r2SCAN+U run on Ba6Ni3Sc2IrO18 [R-3m] finished: spin-spiral period = 17 Å, spin-spiral turn angle between the closest neighbors that turn, measured from collinear alignment = 60 deg, spin-spiral rotation angle per unit length = 208 ° per nm